Calculated properties

When CdZn₄Al₂ (#12) is calculated with PET-OMAD-S (machine-learned potential) (remark: without LO-TO splitting), the highest zone-center phonon is 381 cm⁻¹.

When Pb₅Si₃ (#8) is calculated with r²SCAN (remark: without LO-TO splitting), the highest zone-center phonon is 292 cm⁻¹.

When Al₃B₂As₅ (#160) (biaxial ε∥ = -2.4%, (10-10) plane) is calculated with r²SCAN (remark: without LO-TO splitting), the highest zone-center phonon is 693 cm⁻¹.

We ran GGA-PBEsol on MgIr2Sn2 (P-3m1) (remark: without LO-TO splitting) and found that its highest zone-center phonon is 301 cm⁻¹.

When AgCu₂Sn (#119) is calculated with PET-OMat-S (machine-learned potential) (remark: without LO-TO splitting), the highest zone-center phonon is 164 cm⁻¹.

We ran r²SCAN on LaIr₂B₂N (#139) (uniaxially strained by +1.6% along [001]) (remark: without LO-TO splitting) and found that its highest zone-center phonon is 1019 cm⁻¹.

When CdSe (P42/mnm) (+3.6% shear strain between [110] and [001]) is calculated with WC (remark: without LO-TO splitting), the highest zone-center phonon is 206 cm⁻¹.

We ran HSE on Ba2Ag2S2Se (C2/m) (+3% biaxial strain in the (001) plane) (remark: without LO-TO splitting) and found that its highest zone-center phonon is 205 cm⁻¹.

When Mg6GeO8 (Fm-3m) is calculated with r²SCAN (remark: without LO-TO splitting), the highest zone-center phonon is 632 cm⁻¹.

We ran r²SCAN on MgIrAgAl (#216) (remark: without LO-TO splitting) and found that its highest zone-center phonon is 311 cm⁻¹.

We ran GGA-PBEsol on LaRh₂Zn₂B (#123) (remark: without LO-TO splitting) and found that its highest zone-center phonon is 576 cm⁻¹.

When NaAgHgGeSSe₃ (#1) (biaxial ε∥ = -1%, (010) plane) is calculated with r²SCAN (remark: without LO-TO splitting), the highest zone-center phonon is 366 cm⁻¹.